the reaction IrCp(CO)2* + O* → Ir(CO)2* + cyclo[CH(O)CHCHCHCH]* on Ir(211) precovered with 7.7 O per nm² (supercell area of 1.82 nm²) was studied in optB88-vdW//rev-vdW-DF2 (remark: the same calculation in rev-vdW-DF2 missed its lab check on clean surfaces' barriers; a lower path, on which other bonds change too, may exist; only an estimate, as no saddle converged; the clean surface's cell may differ in width; the clean surface's value is doubtful), where its ETS(covered) − ETS(clean), both relative to the gas phase equals 3.94 eV.

Within B2GP-PLYP-D3(BJ)//ωB97X-D3(BJ), the gas-phase dissociative electron attachment e⁻ + SePhCl → SeCl + Ph⁻ (remark: not checked against measurements) is found to have a 0 K thermochemical limit for the reaction of 2.10 eV.

Within ωB97X-D3(BJ), gaseous Sn(OH)Cl3 is found to have a μ_tot of 1.39 D.

A Fe dopant on a Ga site in α-Ga2O3 (space group R-3c, #167) (q = +2, S = 3/2, n_def = 1×10²⁰ cm⁻³, without phonon–carrier scattering, orientational average) was studied in PBEsol (partly with r2SCAN force constants) + T-matrix and Boltzmann transport (remark: the same calculation in r2SCAN missed its lab check on dopants that give free carriers; leaves out scattering by the defect's spin or reorientation), where its lattice thermal conductivity κL at room temperature in the mass-only approximation for defect scattering equals 15.2 W m⁻¹ K⁻¹.

The recoil ejection of Cu from the surface of initially clean Cu(111) with 4.6 F atoms added per nm² (Cu kicked along the outward surface normal with 5.57 eV, bonded by 9 Cu-Cu and 1 Cu-F bonds, 1.45 Å beneath the topmost atom, 0.66 nm² supercell, T = 0 K, single trajectory) was studied in r2SCAN molecular dynamics (remark: may be off, as the trajectory didn't conserve energy well), where its height gained by the copper atom after 126.94 fs equals 3.50 angstrom and its height gained by the copper atom after 162.9 fs equals 4.02 angstrom.

Within transition-state theory with Eckart tunneling on PBE0-D3(BJ)//ωB97X-D3(BJ), the gas-phase protolysis SiH(N(CH3)2)3 + CH3OH → SiH(N(CH3)2)2(OCH3) + HN(CH3)2 (remark: the same calculation in ωB97M-V missed its lab check on rates) is found to have a log10(k∞/cm³ molecule⁻¹ s⁻¹) at 100 °C of -23.1, a log10(k∞/cm³ molecule⁻¹ s⁻¹) at 200 °C of -21.5, a log10(k∞/cm³ molecule⁻¹ s⁻¹) at 300 °C of -20.3 and a log10(k∞/cm³ molecule⁻¹ s⁻¹) at 400 °C of -19.5.

Within r2SCAN molecular dynamics, the recoil ejection of OH from the surface of hydroxylated monoclinic HfO2(-111), with 2.3 terminal OH, 2.3 bridging OH and 2.3 H2O per nm² (kick along the outward normal to the group OH as a whole, which has 1 O-Hf bond to the surface and whose O lies 0.56 Å below the highest atom, 1.31 nm² cell at 0 K, one trajectory after a recoil of 8.088 eV) (remark: the fragment may still share charge with the slab where its flight was stopped) is found to have a vertical displacement of OH at 50.29 fs of 3.56 angstrom, a vertical displacement of OH at 59.24 fs of 4.01 angstrom, a vertical displacement of OH at 70.11 fs of 4.53 angstrom and a vertical displacement of OH at 81.09 fs of 5.04 angstrom.

Within r2SCAN meta-GGA, an O atom (bonded to 1 In, 1 Ga and 1 Zn; 3.89 Å from the defect) at interstitial H (charge -1; as a hydroxyl; nearest metals Ga at 2.4 Å, Ga at 2.5 Å, Ga at 2.6 Å, Ga at 3.0 Å and In at 3.1 Å) in In-Ga-Zn oxide (amorphous, 1:4:1 metal atomic ratio) (remark: not checked against measurements; a learned potential made the glass; metals trap two of the electrons, and in HSE06 such forms are almost never as stable as charge +1; without the cell's charged background, about 0.2 eV higher per unit of positive charge; with the core hole its sign may differ) is found to have an initial-state oxygen 1s core-electron binding energy minus its mean value in the film without defects of -0.38 eV and an O 1s binding energy shift in the initial-state approximation, relative to the same atom without the defect of -0.20 eV.

The 10 O atoms (those within 4 Å of the defect) at an O vacancy (charge +2; the missing O was bonded to 2 In and 2 Zn; nearest metals Zn at 2.2 Å, In at 2.3 Å, In at 2.5 Å, Zn at 2.5 Å and In at 3.4 Å) in In-Ga-Zn oxide (amorphous, 10:1:1 metal atomic ratio) was studied in r2SCAN meta-GGA (remark: not checked against measurements; a learned potential made the glass; without the cell's charged background, about 0.2 eV higher per unit of positive charge), where its mean initial-state O 1s core-level shift (CLS) in binding energy vs. the same atoms without the defect equals 0.05 eV.

The recoil ejection of ZnCl from the surface of wurtzite ZnO (10-10) slab, initially bare and then modified by exchanging O for 2 Cl (1.5 per nm²) (kick away from the surface along its normal, on ZnCl as a whole incl. bridging ligands, 2 Zn-O, 1 Zn-Cl and 2 Cl-Zn anchoring bonds, Zn 2.85 Å below the topmost atom, 1.34 nm² cell, 0 K) was studied in RPBE on r2SCAN geometries (remark: not checked against measurements), where its unrelaxed binding energy of ZnCl (cost of removal as a neutral unit, all atoms fixed) equals 4.89 eV.

interstitial N in the Mo(111) subsurface (least tightly bound of 5 adsorbed N per cell (9.7 per nm²), incorporated at its most favorable site 2.15 to 4.3 Å into the slab, with the others kept on the surface) was studied in RPBE on rescaled rev-vdW-DF2 geometries (remark: the same calculation in rev-vdW-DF2 missed its lab check on pure metals; the layer reconstructs the surface, and other reconstructions may be lower), where its E − E(N on surface) equals 1.31 eV.

CH3 adsorbed on the Si-terminated (011) surface of MnP-type RhSi (axes b < a < c) with 20.2 Rh per nm² adsorbed beforehand (supercell area of 1.58 nm²) was studied in rev-vdW-DF2 (remark: this method missed its lab check on clean surfaces), where its adsorption energy, with more negative values meaning stronger binding equals -2.32 eV and its adsorption energy relative to that on the clean surface (positive = destabilized) equals 0.32 eV.

one CO2 molecule on free-standing monolayer 1H-MoS2, one-ring hole (three Mo plus three S columns) was studied in r2SCAN+rVV10 (remark: r2SCAN+rVV10 missed its lab check on the few such cases measured; the empty sheet may be in a higher spin state; one such state, which may not be the lowest), where its energy relative to the free gas when chemisorbed equals -3.06 eV.

aqueous [Co(C6H15NO3)(H2O)2]²⁺ (distorted octahedral, quartet, ligand bound by 3 alcohol OH and 1 amine N, protonated at coordinated alcohol O ×3; ligand, in any protonation state: triethanolamine) was studied in ωB97M-V/SMD//B3LYP-D4 with no outer waters, where its lowest Wiberg bond order from Co to the ligand's alcohol OH equals 0.15, its highest Wiberg bond order from Co to the ligand's alcohol OH equals 0.17, its Co–N(amine) Wiberg bond index equals 0.19, its lowest Co–OH2 Wiberg bond index equals 0.13 and its greatest Co–Ow Wiberg index among the water ligands equals 0.17.

The reaction Si-O + HF → Si-F + H-O of one molecule with one Si-O bond in Na2Si2O5 with an amorphous structure (after reaction at a typical 1.64 Å bond between the Si under attack (4 O neighbors) and the leaving O (2 Si neighbors, bond angle 130°)) was studied in r2SCAN+rVV10 (remark: a learned potential made the glass; other bonds change too), where its Bader charge on Si at the site of attack equals 3.24 e, its atoms-in-molecules (AIM) net charge of the leaving oxygen equals -1.53 e, its partial charge (Bader) on the molecule's F equals -0.88 e and its partial charge (Bader) on the transferred H equals 0.68 e.

A Zn atom (bonded to 4 O; 3.16 Å from the defect) at an O vacancy with one H 2.5 Å away (charge -1; as H on metal; the missing O was bonded to 1 In and 3 Zn; the metals nearest to the vacant site are Zn at 1.5 Å, Zn at 1.7 Å, In at 2.1 Å, Zn at 2.1 Å and Zn at 3.1 Å) in amorphous oxide of In and Zn in the atomic ratio 1:3 was studied in r2SCAN meta-GGA (remark: such values missed their lab check; a learned potential made the glass; it may ionize in a larger cell; metals trap two of the electrons, and in HSE06 such forms are almost never as stable as charge +1; the sign means little, as η is near 1), where its ⁶⁷Zn quadrupolar coupling constant C_Q equals 15.3 MHz and its asymmetry ηQ of the quadrupole coupling tensor equals 0.98.

Within LDA on r2SCAN+rVV10 geometries, a freestanding corundum-type Al2O3 (α phase, R-3c) nanosheet with (01-12) faces and a thickness of 8 cation layers (surface-doped with 1 La for Al per 97 Å² cell (outermost cation layer), 2×2, clean, cell for indices 4.8 × 4.8 × 13.0 Å) (remark: the same calculation in r2SCAN+rVV10 missed its lab check) is found to have a La segregation energy with respect to the middle of the slab (negative values favour segregation) of -4.314 eV per La.

Within DFT (PBEsol), the band of the Si-O stretch of OH bonded to Si (one mode per cell) at the reacting site after the step O-HfCl3* + H2S → O-HfCl2(SH)* + HCl (earlier: HfCl4 binds at O-H and loses Cl as HCl) on alpha-cristobalite SiO2 (101) surface carrying 4.9 × 10¹⁴ single silanols/cm² (1.6 nm² surface cell) (remark: not checked against measurements; the product may have lower forms) is found to have an absolute IR intensity A per cell (E-field perpendicular to the surface) of 43 km/mol.

Within detailed balance with unit sticking on RPBE//rev-vdW-DF2, atomic I adsorbed on Al/Cu-terminated θ-CuAl2(101) (remark: the same calculation in rev-vdW-DF2 missed its lab check on binding energies) is found to have a log10(kd/s⁻¹) for desorption at 200 °C of -11.2, a log10(kd/s⁻¹) for desorption at 300 °C of -6.8 and a log10(kd/s⁻¹) for desorption at 400 °C of -3.7.

A Ga atom (bonded to 4 O; to 5 O without the defect; 2.24 Å from the defect) at an O vacancy (charge +2; the missing O was bonded to 1 Ga and 3 Zn; nearest metals Zn at 2.2 Å, Ga at 2.2 Å, Zn at 2.2 Å, Zn at 2.6 Å and Ga at 3.2 Å) in In-Ga-Zn oxide (amorphous, 2:1:3 metal atomic ratio) was studied in r2SCAN meta-GGA (remark: such values missed their lab check; a learned potential made the glass; includes a lasting rearrangement of the glass), where its ⁷¹Ga quadrupole coupling constant (C_Q) equals 9.1 MHz and its asymmetry ηQ of the quadrupole coupling tensor equals 0.69.

Within HSE06-D3(BJ)//r2SCAN+rVV10 with a CCSD(T) cluster correction, the etch step (*N)2(*NH)SiF + HF(g) → (*N)(*NH)SiF2 + *NH (HF breaking the Si-N back bond (to *N)) on β-Si3N4(0001) with 6.0 OH and 6.0 NH per nm² (1.50 nm² cell) (remark: r2SCAN+rVV10 missed its lab check on barriers; a higher saddle may lie on the way; the saddle may be that of another motion; the surface is metastable, as it has a lower form) is found to have an activation energy Ea with respect to the adsorbed reactant state of 1.42 eV.

the reaction cyclo[CH2CH2CHCHCH]* → CpH* + H* on Si-terminated Mo5Si3(110) was studied in rev-vdW-DF2 (remark: this method missed its lab check), where its Ea from the adsorbed reactant equals 0.52 eV.

Within RPBE on r2SCAN geometries, the recoil ejection of O from the surface of clean Ge(100)-p(2×2) buckled-dimer surface after addition of 3.1 O atoms per nm² (O recoil perpendicular to and away from the surface, site 0.13 Å below the outermost atom, 2 O–Ge surface bonds, cell area 1.28 nm², 0 K) (remark: the same calculation in r2SCAN missed its lab check on differences between elements' cohesive energies) is found to have a ΔE for removal of neutral O to infinity (all atoms frozen) of 6.33 eV.

Within DFT (PBEsol), the band of the O-H stretch of weakly hydrogen-bonded OH bonded to Ga and In (one mode per cell) at the reacting site after the step O-H* + Si(OEt)4 → O-Si(OEt)3* + EtOH on amorphous InGaZnO4 with 6.9 OH per nm² (1.2 nm² cell) (remark: one small patch, and a learned potential made the glass; the product may have lower forms) is found to have a mean internuclear distance r of the bonds taking part in the stretch of 0.977 angstrom.

An interstitial Cr atom in cubic ordered Mg0.75Cd0.25Te (space group P-43m, #215) (atomically ordered alloy, each species in equilibrium with its pure elemental phase) was studied in rev-vdW-DF2 with HSE06 band edges (remark: a lower state may be missing; not checked against measurements), where its formation energy for EF in the middle of the band gap equals 1.85 eV and its most stable charge state with the Fermi level at midgap equals 1 e.

Within DFT-LDA, Si/Sn co-doped tetragonal HfO2 (P42/nmc) with 6.25% Si and 6.25% Sn on the cation sites (zero external stress, random alloy modelled by one Hf28Si2Sn2O64 SQS) (remark: not checked against measurements; the tetragonal cell is distorted, and is tetragonal only on average) is found to have a shortest pseudocubic lattice parameter of 4.990 angstrom, an intermediate pseudocubic lattice constant of 4.994 angstrom and a long-axis lattice parameter of the pseudocubic cell of 5.165 angstrom.

The reaction Sn* + 4 F* + 3 CH4(g) → Sn vacancy + SnF(CH3)3(g) + 3 HF(g) at a top Sn atom (originally bonded to 5 O and 1 F) on fluorinated (110) face of rutile-phase SnO2 carrying 9.3 fluorine atoms per square nanometer (1.29 nm² supercell) was studied in RPBE//r2SCAN+rVV10 (remark: r2SCAN+rVV10 missed its lab check on which materials etch; sensitive to the slab's thickness), where its energy of the overall reaction per atom removed equals 4.69 eV.

Within HSE06 on r2SCAN geometries, an O atom (bonded to 3 Ga; 3.27 Å from the defect) at an O vacancy holding one H (charge -1; as H on metal; the missing O was bonded to 2 Ga and 1 Zn; nearest metals Ga at 1.6 Å, Ga at 1.6 Å, Zn at 2.3 Å, Ga at 2.9 Å and Ga at 3.1 Å) in amorphous oxide of Ga and Zn in the atomic ratio 5:1 (remark: such values missed their lab check; a learned potential made the glass; metals trap two of the electrons) is found to have a ¹⁷O quadrupolar coupling constant C_Q of 5.70 MHz.

Within DFT (PBEsol), amorphous Ru36W24N40 (melt-quenched) (remark: a learned potential made the glass) is found to have a shortest W–W nearest-neighbor distance of 2.63 angstrom, a shortest W–Ru nearest-neighbor distance of 2.38 angstrom, a shortest W–N nearest-neighbor distance of 1.84 angstrom, a shortest Ru–Ru nearest-neighbor distance of 2.39 angstrom, a shortest Ru–N nearest-neighbor distance of 1.89 angstrom and a shortest N–N nearest-neighbor distance of 2.38 angstrom.

Within HISS, interstitial H near the interface of amorphous Al2O3 on ZnO(11-20) (5.5 Å into the ZnO from interface 1, bonded to 1 O at charge +1, bonded to 3 Zn at charge -1, Fermi level at the VBM of ZnO, against H2 molecules) (remark: one site in one model; not checked against measurements) is found to have a formation energy of the defect with charge q = +1 of -2.24 eV, a formation energy of the defect with charge q = 0 of 2.73 eV and a formation energy of the defect with charge q = -1 of 5.36 eV.

Within HSE06 hybrid DFT, interstitial O near the interface of SiO2 on the polar faces of GaN (interface 1: Ga-face GaN(0001)/SiO2, 0.1 Å into GaN, coordination: 2 Si (q = 0), 2 Ga (q = -2)) (remark: one site in one model; shallow levels aren't counted; the defect moves or rebonds away from this site) is found to have a most stable defect charge state with the Fermi energy at the valence-band maximum of GaN of 0.00 e and a stable defect charge state at EF = EC of GaN of -2 e.

Within r2SCAN+rVV10, ZrO2 (polar orthorhombic Pca2₁) doped with Zn on 3.12% of the cation sublattice and charge-balanced by vacancies on 1.56% of O sites ((001) film, +2% biaxial strain, Zr31ZnO63 SQS cell, homogeneous polarization switching with polar and spacer layers interchanged) (remark: not checked against measurements) is found to have an energy of the switched state relative to the initial state, with the dopant sites unchanged of 11.7 meV per formula unit and a half the switched polarization along c of 41.3 μC/cm².